{"formula": "La4Ni3O10", "sg": "I4/mmm", "case": "+1.5% uniaxial strain along [001], other dimensions held", "xc": "PBEsol", "density of states within about 0.4 eV of the Fermi level [states/eV per atom]": 0.240, "spin polarisation near the Fermi level [%]": -4.65, "energy relative to the unstrained cell [meV/atom]": 2.214, "uniaxial stress, positive in tension [GPa]": 4.059}
{"formula": "MnZn5O6", "sg": "P3m1", "case": "+3% uniaxial deformation along [11-20], cell otherwise fixed", "xc": "PBE", "density of states within about 0.4 eV of the Fermi level [states/eV per atom]": 0.057, "spin polarisation near the Fermi level [%]": 65.42, "largest spin moment on one atom [μB]": 4.331, "energy relative to the unstrained cell [meV/atom]": 5.930, "uniaxial stress, positive in tension [GPa]": 5.149}
{"formula": "HfTaTi6Si8", "sg": "Pmm2", "xc": "r2SCAN", "density of states within about 0.4 eV of the Fermi level [states/eV per atom]": 0.545}
{"formula": "Hf3NbO8", "sg": "Pm-3m", "case": "under an applied pressure of 4.5 GPa", "xc": "PBE+SOC", "remark": "doubtful: the average over energy may be far from the value at the Fermi level itself, and can even change the other way", "density of states within about 0.4 eV of the Fermi level [states/eV per atom]": 0.327}
{"formula": "Ti6AlSiC4", "sg": "P-6m2", "xc": "PBE", "density of states within about 0.4 eV of the Fermi level [states/eV per atom]": 0.315}
{"formula": "Nb4C3Si MAX phase", "xc": "PBE", "density of states within about 0.4 eV of the Fermi level [states/eV per atom]": 0.438}
{"formula": "AlB6N6Sb", "sg": "Fmm2", "xc": "GFN1-xTB (tight binding)", "density of states within about 0.4 eV of the Fermi level [states/eV per atom]": 0.083}
{"formula": "TiGaAl", "sg": "I41md", "case": "+3% uniaxial strain along [001]", "xc": "PBEsol", "density of states within about 0.4 eV of the Fermi level [states/eV per atom]": 0.455, "energy relative to the unstrained cell [meV/atom]": 7.716, "uniaxial stress, positive in tension [GPa]": 5.566}
{"formula": "Ge2Sb4Se3Te5", "sg": "R3m", "xc": "r²SCAN+rVV10", "density of states within about 0.4 eV of the Fermi level [states/eV per atom]": 0.316}
{"formula": "SiGe5Sb8", "sg": "Pm", "xc": "r2SCAN", "density of states within about 0.4 eV of the Fermi level [states/eV per atom]": 0.310}
{"formula": "WNb2SnS8", "sg": "C2/m", "case": "on the lattice of WTi2SnS8", "xc": "PBE", "density of states within about 0.4 eV of the Fermi level [states/eV per atom]": 0.397}
{"formula": "Lu2Pt8GaSb", "sg": "R3m", "case": "at 10 GPa", "xc": "PBEsol", "remark": "doubtful: the average over energy may be far from the value at the Fermi level itself, and can even change the other way", "density of states within about 0.4 eV of the Fermi level [states/eV per atom]": 0.432}
{"formula": "CoPt2Ni3Si6", "sg": "P4mm", "case": "-1% biaxial strain parallel to (001)", "xc": "PBEsol", "density of states within about 0.4 eV of the Fermi level [states/eV per atom]": 0.291, "energy relative to the unstrained cell [meV/atom]": 2.439, "mean in-plane stress, positive in tension [GPa]": -3.105}
{"formula": "Ta5W2C7", "sg": "R-3m", "case": "under an applied pressure of 10 GPa", "xc": "r2SCAN", "density of states within about 0.4 eV of the Fermi level [states/eV per atom]": 0.335}
{"formula": "ZrTa2C3", "sg": "Immm", "xc": "SCAN", "density of states within about 0.4 eV of the Fermi level [states/eV per atom]": 0.272}
{"formula": "PdSe2", "sg": "Pa-3", "case": "-0.75% biaxial strain in the (110) plane", "xc": "LDA", "density of states within about 0.4 eV of the Fermi level [states/eV per atom]": 0.578, "energy relative to the unstrained cell [meV/atom]": 0.956, "mean in-plane stress, positive in tension [GPa]": -0.993}
{"formula": "GaVGe2", "sg": "P3m1", "xc": "PBE", "density of states within about 0.4 eV of the Fermi level [states/eV per atom]": 0.726, "spin polarisation near the Fermi level [%]": 5.67}
{"formula": "Ba3ZrNb2O9", "sg": "Cmmm", "xc": "r2SCAN", "density of states within about 0.4 eV of the Fermi level [states/eV per atom]": 0.204}
{"formula": "ZrTiTa4Si12", "sg": "P2", "case": "keeping the ZrTiV4Si12 lattice", "xc": "PBEsol", "density of states within about 0.4 eV of the Fermi level [states/eV per atom]": 0.232}
{"formula": "WMo6CrN8", "sg": "Pm", "case": "+2% biaxial strain parallel to (001)", "xc": "PBEsol", "density of states within about 0.4 eV of the Fermi level [states/eV per atom]": 0.474}
{"formula": "Ca3NiReSe7", "sg": "I4mm", "case": "under an applied pressure of 4.5 GPa", "xc": "PBEsol", "density of states within about 0.4 eV of the Fermi level [states/eV per atom]": 0.530}
{"formula": "BiSbTe4", "sg": "Pmn21", "xc": "PBE+D3(BJ)", "density of states within about 0.4 eV of the Fermi level [states/eV per atom]": 0.694}
{"formula": "PdP6H12O4", "sg": "C2/m", "xc": "revTPSS", "density of states within about 0.4 eV of the Fermi level [states/eV per atom]": 0.131}
{"formula": "Ru5Mo", "sg": "P-3m1", "xc": "WC", "density of states within about 0.4 eV of the Fermi level [states/eV per atom]": 0.902}
{"formula": "ZrTiGe2", "sg": "Pmmn", "xc": "r2SCAN", "density of states within about 0.4 eV of the Fermi level [states/eV per atom]": 0.425}
{"formula": "IrTe2", "sg": "Pa-3", "case": "uniaxially strained by -1.5% along [111]", "xc": "PBE", "density of states within about 0.4 eV of the Fermi level [states/eV per atom]": 0.666, "energy relative to the unstrained cell [meV/atom]": 2.074, "uniaxial stress, positive in tension [GPa]": -1.896}
{"formula": "rutile VO2", "sg": "P42/mnm", "case": "spin-restricted", "xc": "r2SCAN", "density of states within about 0.4 eV of the Fermi level [states/eV per atom]": 0.793}
{"formula": "LuMn4Al8", "sg": "I4/mmm", "case": "under an applied pressure of 2 GPa", "xc": "r2SCAN", "density of states within about 0.4 eV of the Fermi level [states/eV per atom]": 0.538}
{"formula": "Au10CdSn", "sg": "C2", "xc": "r2SCAN", "density of states within about 0.4 eV of the Fermi level [states/eV per atom]": 0.278}
{"formula": "ZrCo6Ge3Si3", "sg": "P-6m2", "case": "under an applied pressure of 6 GPa", "xc": "MS2", "density of states within about 0.4 eV of the Fermi level [states/eV per atom]": 0.462}
{"formula": "Nb2TaMoP4", "sg": "P-6m2", "xc": "PW91", "density of states within about 0.4 eV of the Fermi level [states/eV per atom]": 0.346}
{"formula": "TaW2O8", "sg": "Amm2", "case": "+1.6% uniaxial deformation along [010], cell otherwise fixed", "xc": "PBEsol", "density of states within about 0.4 eV of the Fermi level [states/eV per atom]": 0.192, "energy relative to the unstrained cell [meV/atom]": 3.937, "uniaxial stress, positive in tension [GPa]": 7.127}